Computed values

PbSi5C5Sn (space group P3m1, no. 156), +1.6% biaxial strain parallel to (0001) by r²SCAN -> DOS within ~0.4 eV of EF 0.125 states/eV per atom
ordered Si0.25Ge0.75O2 (space group Immm, no. 71), -2% biaxial strain parallel to (001) by GGA-PBE -> unit-cell parameter a 5.596 Å, unit cell dimension b 6.119 Å, unit-cell parameter c 6.304 Å, crystallographic density Dx 5.754 g/cm^3, average distance from each atom to its closest neighbor 1.819 Å, minimum first-shell coordination distance d_min of O 1.786 Å
InTe (space group P-6m2, no. 187), -1.5% biaxial strain parallel to (0001) by r²SCAN -> directionally averaged hole effective mass (harmonic mean) 0.198 m_0; vs observed: unstrained InTe (tetragonal, I4/mcm): hole mass 0.26 m_e
AgAsS (space group Pnma, no. 62), at the lattice parameters of CuAsS by GGA-PBE (remark: doubtful: the gap is so narrow that the bands may be crossed or inverted) -> calculated minimum direct band gap 0.082 eV
LaAlO3 (space group I4/mcm), at 16 GPa by GGA-PBEsol -> unit-cell parameter a 5.212 Å, unit-cell parameter c 7.408 Å, crystallographic density Dx 7.061 g/cm^3, average distance from each atom to its closest neighbor 1.981 Å, average La-site bond length (8 nearest neighbors) 2.554 Å; vs observed: LaAlO3 (rhombohedral perovskite, R-3c) at ambient pressure: density 6.51 g/cm³
ZrAl2SrO6 (space group Imm2, no. 44) by SevenNet-0 (machine-learned potential) -> average volume per atom 10.6 Å³/atom
Li4Au2AlPb (space group R3m) by GGA-PBE -> formation energy from the elements -0.47 eV atom⁻¹
ordered Na0.5Li0.5PSe2 (space group Cm, no. 8) by PET-OMat-S (machine-learned potential) -> frequency of the lowest Γ-point optical mode (negative values denote imaginary frequencies) 17.42 1/cm
GaSb (space group P4/nmm) by rev-vdW-DF2 (remark: doubtful) -> DOS within ~0.2 eV of EF 0.491 states/eV per atom, average Fermi velocity 8.551 10⁵ m/s
ordered PbSe0.6Te0.4 (space group C2/m, no. 12), -0.8% biaxial strain parallel to (0001) by r2SCAN0 -> calculated energy gap 1.55 eV
ordered In0.5Al0.5Sb (space group Pmn21, no. 31), +1.5% biaxial strain parallel to (100) by GGA-PBE -> average volume per atom 34.1 Å³/atom
SnHfSiO6 (space group P2), +1.5% uniaxial strain along [010] by LDA -> unit-cell parameter a 5.518 Å, unit cell dimension b 6.374 Å, unit-cell parameter c 5.637 Å, crystallographic density Dx 3.958 g/cm^3, average distance from each atom to its closest neighbor 1.751 Å, minimum first-shell coordination distance d_min of O 1.618 Å
ReWSe4 (space group P-6m2, no. 187) by r²SCAN (remark: doubtful: it includes the strain energy of another functional's geometry) -> formation energy from the elements -0.35 eV atom⁻¹
Pb2GaNbO6 (space group P4/mmm) by HSE06@PBE -> calculated energy gap 2.71 eV
CSi3 (space group P3m1), at 1.5 GPa by r2SCAN+rVV10 -> DOS within ~0.4 eV of EF 0.153 states/eV per atom
SnMgLi2 (space group P63/mmc, no. 194), at the lattice parameters of Li2MgPb by GGA-PBEsol -> average distance from each atom to its closest neighbor 2.833 Å, average Sn-site bond length (11 nearest neighbors) 3.009 Å